Simulation summary

| formula | space group | system | theory | remark | result |
|---|---|---|---|---|---|
| PdCo₇Si₂Ge₂ | Pm, no. 6 | neutral Si_Ge (site 1 of 2), periodic cell with 24 atoms | HSE | doubtful: the cells may be in different spin or electronic states, so their differences needn't come from the stated change | density of states within about 0.4 eV of the Fermi level 0.218 states/eV per atom; spin polarisation near the Fermi level 7.81 %; net spin moment of the cell 16.74 μB; largest spin moment on one atom 1.704 μB |
| Sc₂MnNi₂ | C2/m, no. 12 | Fe_Ni, 1/12 substitution | HSE | - | density of states within about 0.4 eV of the Fermi level 0.489 states/eV per atom; spin polarisation near the Fermi level 0.12 %; net spin moment of the cell 1.409 μB; largest spin moment on one atom 3.994 μB |
| BaFeN3 | P-1 | neutral N vacancy (site 1 of 3), 30-atom cell | r²SCAN | doubtful: the average over energy may be far from the value at the Fermi level itself, and can even change the other way | density of states within about 0.4 eV of the Fermi level 0.237 states/eV per atom; spin polarisation near the Fermi level 7.95 % |
| Sc₂TiZnN | P4/mmm, no. 123 | neutral Ti_Zn, periodic cell with 30 atoms | GGA-PBEsol | - | density of states within about 0.4 eV of the Fermi level 0.785 states/eV per atom |